With PBEsol ΔSCF on r²SCAN geometries, we obtain for Mg on Zn's site next to Na on Zn's site in wurtzite ZnO [P63mc] (charge -1, atom: Na with 4 O at 2.18 to 2.19 Å, part of the defect) (remark: such values missed their lab check, which had only other elements) a Na 1s core-level shift with respect to Na_Zn in the -1 charge state of 0.01 eV.
Calculations on a nearest-neighbor Sn_Si–Na_i pair in silicon (charge +1, atom: Na with 9 Si at 2.51 to 2.80 Å and 1 Sn at 2.83 Å, part of the defect) with r²SCAN ΔSCF (remark: such values missed their lab check, which had only other elements; one k-point can split like atoms by about 0.3 eV) yield a Na 1s XPS chemical shift vs. interstitial Na (q = +1) of 0.02 eV, a Na 1s initial-state CLS vs. Na_i (q = +1) of 0.01 eV and a final-state relaxation contribution to the Na 1s BE shift (reference: Na interstitial at charge +1) of 0.01 eV.
With HSE06 ΔSCF on r²SCAN geometries, we obtain for a Na_In center in bixbyite indium oxide (charge 0, on the In site with 6 O at 2.13 to 2.23 Å, atom: Na with 6 O at 2.22 to 2.31 Å, part of the defect) (remark: such values missed their lab check, which had only other elements) a Na 1s core-level shift with respect to Na_In in the -2 charge state of 0.67 eV.
Calculations on C on O's site next to interstitial Na in α-quartz SiO2 [P3221] (charge -1, atom: Na with 5 O at 2.14 to 2.61 Å and 1 Si at 2.74 Å, part of the defect) with r²SCAN ΔSCF (remark: such values missed their lab check, which had only other elements) yield a Na 1s XPS chemical shift vs. interstitial Na (q = +1) of -2.60 eV, a Na 1s initial-state CLS vs. Na_i (q = +1) of -2.52 eV and a final-state relaxation contribution to the Na 1s BE shift (reference: Na interstitial at charge +1) of -0.08 eV.